DFT results

Measurements on unstrained AsI3 (BiI3 type, rhombohedral, R-3) find a = 7.187, c = 21.39 Å (hexagonal axes). r²SCAN+D3(BJ) gives AsI3 [R-3] (-1.6% uniaxial strain along [1-100]) (remark: doubtful) a unit cell dimension c of 20.69 Å, a mean distance to the closest neighbouring atom of 2.674 Å, a shortest As–X distance (X in the first shell) of 2.673 Å and a longest As–neighbour distance in the first coordination sphere of 3.192 Å.

PBEsol predicts that W5Ge3 [P63/mcm] ((10-10) biaxial strain, ε = +0.5%) has a unit cell dimension c of 5.170 Å, a ρ of 15.55 g/cm^3, a mean distance to the closest neighbouring atom of 2.552 Å, a shortest W–X distance (X in the first shell) of 2.536 Å, a longest W–neighbour distance in the first coordination sphere of 3.228 Å and a lattice strain Δd/d0 of the (10-10) planes of -0.489 %.

PBE gives Sc5Al2N7 [R-3m] (uniaxially strained by +3% along [11-20]) a unit cell dimension c of 52.90 Å, a ρ of 4.131 g/cm^3, a mean distance to the closest neighbouring atom of 2.151 Å, a shortest Al–X distance (X in the first shell) of 2.071 Å, a longest Al–neighbour distance in the first coordination sphere of 2.181 Å and a mean lateral strain ε_lat of -0.587 %.

PBE predicts that ordered Mn3Sn0.5Ge0.5 [P4/mmm] (uniaxially strained by +0.5% along [100]) (remark: not the ground state) has a unit cell dimension c of 3.567 Å, a ρ of 8.146 g/cm^3, a mean distance to the closest neighbouring atom of 2.595 Å, a shortest Sn–X distance (X in the first shell) of 2.694 Å, a longest Sn–neighbour distance in the first coordination sphere of 2.734 Å and a mean lateral strain ε_lat of -0.164 %.

LDA gives Ni9GaAl2 [P4/mmm] (uniaxially strained by +2% along [100]) a unit cell dimension c of 10.38 Å, a ρ of 8.478 g/cm^3, a mean distance to the closest neighbouring atom of 2.446 Å, a shortest Ga–X distance (X in the first shell) of 2.448 Å, a longest Ga–neighbour distance in the first coordination sphere of 2.484 Å and a mean lateral strain ε_lat of -0.778 %.

PBEsol predicts that Sr2HfMnO6 [P4/mmm] (+1.5% uniaxial strain along [100]) (remark: not the ground state) has a unit cell dimension c of 7.774 Å, a ρ of 6.695 g/cm^3, a mean distance to the closest neighbouring atom of 2.088 Å, a shortest O–X distance (X in the first shell) of 1.829 Å, a longest O–neighbour distance in the first coordination sphere of 2.058 Å and a mean lateral strain ε_lat of -0.272 %.

PBE predicts that Ga2NP [P-4m2] (uniaxially strained by -3.6% along [100]) has a unit cell dimension c of 5.106 Å, a ρ of 4.882 g/cm^3, a mean distance to the closest neighbouring atom of 2.107 Å, a shortest P–X distance (X in the first shell) of 2.293 Å, a longest P–neighbour distance in the first coordination sphere of 2.306 Å and a mean lateral strain ε_lat of 0.859 %.

When unstrained CuGaS2 (gallite, I-42d) is measured, the density is 4.2 g/cm³. When unstrained CuGaS2 (tetragonal, I-42d) is measured, a = 5.36, c = 10.49 Å. r2SCAN gives chalcopyrite copper gallium disulfide ((100) biaxial strain, ε = +2.4%) a unit cell dimension c of 10.76 Å, a ρ of 4.326 g/cm^3, a mean distance to the closest neighbouring atom of 2.309 Å, a shortest S–X distance (X in the first shell) of 2.308 Å, a longest S–neighbour distance in the first coordination sphere of 2.313 Å and a lattice strain Δd/d0 of the (100) planes of -2.842 %.

r2SCAN gives Hf3Mo3Sn2 [R32] ((11-20) biaxial strain, ε = +1.2%) a unit cell dimension c of 9.225 Å, a ρ of 11.62 g/cm^3, a mean distance to the closest neighbouring atom of 2.730 Å, a shortest Hf–X distance (X in the first shell) of 2.650 Å, a longest Hf–neighbour distance in the first coordination sphere of 3.407 Å and a lattice strain Δd/d0 of the (11-20) planes of -1.332 %.

PBEsol predicts that YSc2N3 [P4/mmm] ((100) biaxial strain, ε = +0.75%) has a unit cell dimension c of 13.89 Å, a ρ of 4.930 g/cm^3, a mean distance to the closest neighbouring atom of 2.255 Å, a shortest Sc–X distance (X in the first shell) of 2.191 Å, a longest Sc–neighbour distance in the first coordination sphere of 2.392 Å and a lattice strain Δd/d0 of the (100) planes of -0.356 %.

PBE gives L10 NiCu ((100) biaxial strain, ε = +4.5%) a unit cell dimension c of 3.769 Å, a ρ of 8.460 g/cm^3, a mean distance to the closest neighbouring atom of 2.433 Å, a shortest Ni–X distance (X in the first shell) of 2.433 Å and a longest Ni–neighbour distance in the first coordination sphere of 2.617 Å.

PBE gives Zn3PbSn2P6 [P-4m2] ((100) biaxial strain, ε = -1.2%) a unit cell dimension c of 16.89 Å, a ρ of 4.916 g/cm^3, a mean distance to the closest neighbouring atom of 2.428 Å, a shortest Pb–X distance (X in the first shell) of 2.608 Å, a longest Pb–neighbour distance in the first coordination sphere of 2.618 Å and a lattice strain Δd/d0 of the (100) planes of 0.726 %.

PBE predicts that MoSiC2 [R3m] ((10-10) biaxial strain, ε = +2.4%) has a unit cell dimension c of 17.17 Å, a ρ of 5.076 g/cm^3, a mean distance to the closest neighbouring atom of 1.953 Å, a shortest C–X distance (X in the first shell) of 1.878 Å, a longest C–neighbour distance in the first coordination sphere of 2.046 Å and a lattice strain Δd/d0 of the (10-10) planes of -1.547 %.

LDA gives ZrMo2N3 [P6322] (-2.4% biaxial strain in the (11-20) plane) a unit cell dimension c of 5.567 Å, a ρ of 8.906 g/cm^3, a mean distance to the closest neighbouring atom of 2.147 Å, a shortest Mo–X distance (X in the first shell) of 2.125 Å, a longest Mo–neighbour distance in the first coordination sphere of 2.212 Å and a lattice strain Δd/d0 of the (11-20) planes of 2.510 %.

Measurements on unstrained CdIn2Se4 (β, I-4) find a = 5.81, c = 11.62 Å and a density of 5.54 g/cm³. PBE gives defect chalcopyrite cadmium indium selenide ((100) biaxial strain, ε = +2.4%) a unit cell dimension c of 12.06 Å, a ρ of 5.062 g/cm^3, a mean distance to the closest neighbouring atom of 2.651 Å, a shortest In–X distance (X in the first shell) of 2.642 Å, a longest In–neighbour distance in the first coordination sphere of 2.649 Å and a lattice strain Δd/d0 of the (100) planes of -2.710 %.

LDA gives ordered Hf0.5Zr0.5C [P4/mmm] (uniaxially strained by -4.5% along [100]) a unit cell dimension c of 4.639 Å, a ρ of 10.19 g/cm^3, a mean distance to the closest neighbouring atom of 2.273 Å, a shortest Hf–X distance (X in the first shell) of 2.273 Å, a longest Hf–neighbour distance in the first coordination sphere of 2.320 Å and a mean lateral strain ε_lat of 1.036 %.